DFT results

Formula & Symmetry & Case & Functional & Result & expt. \\
\hline
Cs2MoOCl5 & I4mm & - & RS-DDH & computed largest gap near E$_F$ 4.181 eV; computed gap between the highest occupied and lowest unoccupied levels 4.181 eV; largest atomic spin magnetic moment 0.510 μ_B & - \\
AgSnAsTe$_3$ & P2$_1$/m & - & HSE06 & computed largest gap near E$_F$ 0.677 eV; computed gap between the highest occupied and lowest unoccupied levels 0.677 eV & - \\
cubic Hf3N4 & I-43d & - & HSE06 & computed largest gap near E$_F$ 1.947 eV; computed gap between the highest occupied and lowest unoccupied levels 1.947 eV & band gap 1.8 eV (cubic (c-Hf3N4)) \\
Ga$_3$Al$_4$P$_6$Sb & R3m & neutral phosphorus monovacancy (site 2 of 6), 42-atom cell & HSE06 & computed largest gap near E$_F$ 0.216 eV; computed gap between the highest occupied and lowest unoccupied levels 0.000 eV & - \\